Computed values

Crystal, System, Theory, Remark, Result
MoO2I2(g) + (CH3)2NNH2(g) → MoO2(CH3N(CH3)NH)I(g) + HI(g), -, ωB97X-D3(BJ), -, "bond length r(Mo–I) (reactant 1, reacting bond) 2.57 Å; BO_Mayer(Mo–I) of the reacting bond in reactant 1 1.12; Hirshfeld charge of Mo in the first reactant 0.75 e; second reactant's reacting H–N bond length 1.01 Å; Mayer bond index for the H-N bond that reacts in the second reactant 0.99"
gas-phase silylation TS for MoO2I2 + SiHCl3 → MoO2(SiCl3)I + HI, singlet reaction channel, ωB97X-D3(BJ), -, length of the breaking Mo–I bond 2.98 Å; MBO of the breaking Mo–I bond 0.53; length of the breaking H–Si bond 2.09 Å; MBO of the breaking H–Si bond 0.08; r_Mo–Si (forming bond) 2.62 Å; Mayer's bond order for the nascent molybdenum-silicon bond 0.76
the reactant complex of the gas-phase ligand exchange MoI4 + SiH(CH3)3 → MoHI3 + SiI(CH3)3, triplet, ωB97X-D3(BJ), -, d(Mo–I) for the bond broken by the reaction 2.56 Å; Mo-I Mayer bond order (bond broken by the reaction) 1.23; d(Si–H) for the bond broken by the reaction 1.51 Å; Si-H Mayer bond order (bond broken by the reaction) 0.58; Mo-H bond distance (bond that forms during the reaction) 1.86 Å; MBO of the Mo–H bond that forms in the reaction 0.22
insertion reaction MoI4 + SiH2 → Mo(SiH2I)I3 in the gas phase, -, ωB97X-D3(BJ), the bond is only partly broken in the product, separation in the product of the molybdenum and iodine atoms whose bond was cleaved 2.88 Å; Mayer bond order of the broken Mo-I bond in the product 0.53; new Mo–Si bond length in the product 2.42 Å; Mo–Si Mayer bond order in the product (new bond) 1.01; new Si–I bond length in the product 2.47 Å; Si–I Mayer bond order in the product (new bond) 0.94